Compound  System  Functional  Remark  Quadrupole coupling eQVzz/h of ⁶⁹Ga [MHz]  Net spin on the atom (in its Voronoi cell) [electrons]
GaN (gallium mononitride)  pair made of F on the N site and Mn on the Ga site (F_N–Mn_Ga), charge +2, spin 2, about Cs symmetry, nucleus: Ga with 4 N at 1.93 to 1.97 Å, 3.02 Å from the atom with the most spin, mean of 2 alike  r2SCAN on HSE06 geometries  -  9.53  0.012
monoclinic gallium sesquioxide  pair made of Be on the Ga site and the Ga vacancy (Be_Ga–V_Ga), charge -1, spin 1/2, on the Ga site with 4 O at a mean 1.84 Å and the Ga site with 6 O at a mean 2.00 Å, about C1 symmetry, nucleus: Ga with 6 O at 1.89 to 2.20 Å, 2.2 Å from the atom with the most spin  r2SCAN on HSE06 geometries  this charge is never the stable one; the ground state is unsure  14.1  0.000